Simulation summary

Calculations on HfVSe4 (space group P-3m1) with DFT-LDA yield a net spin moment of 0.16 μB/atom.

With DFT (PBE), we obtain for CrB-type yttrium monosilicide (space group Cmcm) an E_form of -0.86 eV per atom. In experiments on it, the formation enthalpy is -135 kJ/mol (298 K).

Calculations on aluminium (Al) with DFT (PBEsol) yield a N(E) within ~0.2 eV of EF of 0.391 states/eV per atom and a mean carrier speed at the Fermi energy of 14.95 10⁵ m/s.

With MACE-MPA-0+D3(BJ) (machine-learned potential), we obtain for KLaHf2O6 (space group Pmm2) a lowest q = 0 optical phonon frequency ν_opt (minus sign if imaginary) of 39.63 1/cm.